BaThF6 (space group Pm-3, No. 200)
functional: r2SCAN meta-GGA
net magnetization: 0.0 μB/atom

Ga2S3 (space group R-3m, No. 166)
functional: r²SCAN+rVV10
net magnetization: 0.0 μB/atom

KPb2Ta3O10 (space group P4/mmm, No. 123)
functional: r2SCAN meta-GGA
remark: or more
m*e along the heaviest axis: 50 m₀
maximum eigenvalue of the hole effective-mass tensor: 50 m₀

Cs2KSbS4 (space group I-42m, No. 121)
functional: r²SCAN+rVV10
ρ_calc: 3.43 g/cm^3
cohesive energy Ec: 3.28 eV atom⁻¹

LaBeSi3 (space group I4mm, No. 107)
functional: r2SCAN meta-GGA
formation energy: -0.3 eV atom⁻¹

MgSb2O6 (space group P-31m, No. 162)
functional: DFT (PBE)
ρ_calc: 5.51 g/cm^3
decomposition energy ΔEd (compound minus competing phases): 51 meV atom⁻¹
cohesive energy Ec: 4.50 eV atom⁻¹
experimental value: MgSb2O6 (byströmite, P42/mnm): density 5.99 g/cm³ (calculated from X-ray cell)

KNb2S4 (space group Pmm2)
functional: r2SCAN meta-GGA
remark: the magnetic order is undecided
maximum on-site magnetic moment: 0.05 Bohr magnetons
saturation magnetization: 0.01 T
abs(P(EF)): 3 %
energy gain of the FM state over the most stable alternative spin configuration: 0.1 meV per magnetic atom

trigonal PtBi2 (space group P31m, No. 157)
functional: r²SCAN+rVV10, from the optical spectrum
plasma frequency of the conduction electrons: 3.40 eV

rocksalt MnSe
functional: r²SCAN+rVV10
electron density-of-states effective mass: 2.57 m₀
lightest principal electron mass: 1.20 m₀
m*e along the heaviest axis: 1.20 m₀
splitting between the lowest and next conduction bands at the conduction band minimum: 0.41 eV
density of states effective mass of holes mdh: 0.79 m₀
effective hole mass mh* along the direction of smallest mass: 0.36 m₀

CsH2PO4 (space group P21)
functional: HSE06 hybrid DFT
computed VBM–CBM gap: 7.1 eV

Li3Pd2Bi2 (space group P-4m2, No. 115)
functional: r2SCAN meta-GGA
formation energy: -0.5 eV atom⁻¹

CaGeAsBr3 (space group P3m1, No. 156)
functional: HSE06 hybrid DFT
computed minimum vertical gap between the valence and conduction bands: 1.79 eV

CuZnP (space group F-43m)
functional: HSE06, on the structure from r²SCAN
high-frequency dielectric constant (HSE06): 14.68

Ca2ZnGa2 (space group Cmcm, No. 63)
functional: r²SCAN, from the optical spectrum
plasma frequency of the conduction electrons: 4.38 eV

Zr2Pd2InSb (space group I-42d, No. 122)
functional: HSE06 hybrid DFT
computed VBM–CBM gap: 0.7 eV

BaHg (space group Pm-3m, No. 221)
functional: r²SCAN+rVV10
ρ_calc: 8.03 g/cm^3
decomposition energy ΔEd (compound minus competing phases): -52 meV atom⁻¹
cohesive energy Ec: 2.09 eV atom⁻¹
electronic DOS g(EF): 0.67 per eV per atom

sulvanite-type Cu3TaSe4, temperature: 600, doping: 20
functional: scattering in proportion to the density of states in r²SCAN with spin-orbit coupling
S (n-type, 10²⁰ cm⁻³, 600 K, τ ∝ 1/DOS): -266 μV K⁻¹
Seebeck coefficient at 600 K and a hole concentration of 10²⁰ cm⁻³ (scattering rate proportional to the DOS): 199 μV K⁻¹

BaIn2Pb2 (space group C2/m, No. 12)
functional: r2SCAN meta-GGA
computed VBM–CBM gap: 0.0 eV

Cs3Sb2I9 (space group P-3m1, No. 164)
functional: r2SCAN meta-GGA
ε∞ (r2SCAN): 5.44

Ca2ReH7 (space group Imm2, No. 44)
functional: r2SCAN meta-GGA
formation energy: -0.5 eV atom⁻¹

Al3CrO4(OH)4 (space group R3m, No. 160)
functional: r²SCAN+U+rVV10
formation energy: -2.4 eV atom⁻¹

KTiS2 (space group P63/mmc, No. 194)
functional: r2SCAN meta-GGA
intermediate plasma frequency ωp normalized to the smallest ωp: 6.1

ordered K2.5Na2.5GaO4 (space group Cm, No. 8)
functional: r2SCAN meta-GGA
formation energy: -1.6 eV atom⁻¹

MgBe2V2O8 (space group P-3, No. 147)
functional: r2SCAN meta-GGA
ρ_calc: 3.15 g/cm^3
decomposition energy ΔEd (compound minus competing phases): 13 meV atom⁻¹
cohesive energy Ec: 5.94 eV atom⁻¹